| crystal | case | method | remark | result |
|---|---|---|---|---|
| amorphous Si₃N₄ surface with 4.3 F/nm² and 4.3 NH/nm² | etch step (*N)2(*NH)SiF + HF(g) + NH3(g) → (*N)2SiF2···*NH2 + NH3(g) (HF adding across the Si-N back bond (to *NH), with NH3 as the proton's relay), at the Si that starts bonded to F at 1.59, N at 1.69, N at 1.80 and N at 1.84 Å, 1.16 nm² cell | HSE06-D3(BJ)//r2SCAN+rVV10 | r2SCAN+rVV10 missed its lab check on barriers; its edge-sharing tetrahedra may be unusually reactive; one patch of a glass that a learned potential made; one site of one small amorphous model; other bonds change too; the surface is metastable, as it has a lower form | E(TS) − E(adsorbed reactants) 0.61 eV; ETS (relative to separated reactants) -0.77 eV; reverse activation energy relative to the adsorbed products 2.63 eV; overall reaction barrier, taken as the greatest climb from any state to a later one on the energy profile including desorption 0.71 eV |
| Ge(100)-(2×1), with one H on each dimer atom | reaction Ge-H* + SiH(NMe2)3 → Ge-SiH(NMe2)2* + HNMe2 (ligand exchange on a hydrogen-ended surface), 1.28 nm² cell | rev-vdW-DF2//r2SCAN+rVV10 | not checked against measurements | surface reaction barrier from the adsorbed reactant, E_act 0.69 eV; TS energy vs. separated reactants 0.17 eV; reverse activation energy from the adsorbed products 0.15 eV |
| (101)-oriented alpha-cristobalite SiO₂ with a silanol number of 4.9 OH/nm2 (all single silanols) | reaction O-W(NtBu)2(NMe2)* + H2O + H2O → O-W(NtBu)2(OH)* + HNMe2 + H2O (co-reactant's ligand exchange; following O-H* + W(NtBu)2(NMe2)2 → O-W(NtBu)2(NMe2)* + HNMe2; the grafted W is bonded to one O of the surface), 1.63 nm² cell | r2SCAN+rVV10 | this method missed its lab check on barriers | E(TS) − E(adsorbed reactants) 0.22 eV; energy of the transition state with respect to the infinitely separated reactants -0.41 eV; reverse activation energy relative to the adsorbed products 1.05 eV; overall barrier for reaction and desorption, taken as the largest uphill energy difference from any earlier to any later state 1.56 eV |
| H/Si(100)-(2×1) with one H at each end of every dimer | reaction Si-H* + Mg(EtCp)2 → Si-Mg(EtCp)* + EtCpH (ligand exchange on a hydrogen-ended surface), 1.18 nm² cell | HSE06-D3(BJ)//r2SCAN+rVV10 | not checked against measurements | E(TS) − E(adsorbed reactants) 1.26 eV; energy of the transition state with respect to the infinitely separated reactants 0.41 eV; reverse activation energy relative to the adsorbed products 0.73 eV; overall barrier for reaction and desorption, taken as the largest uphill energy difference from any earlier to any later state 1.26 eV |